DFT results

Crystal & Symmetry & System & Theory & Remark & Substitutional energy [eV] \\
\hline
Pt$_3$SnZrSe$_{10}$ & P3m1, No. 156 & bromine-on-selenium substitution ($\mathrm{Br_{Se}}$) (site 7 of 10), 1 out of 30 & PET-MAD-S 1.6 (machine-learned potential) & doubtful: it includes the strain energy of another functional's geometry & 0.41 \\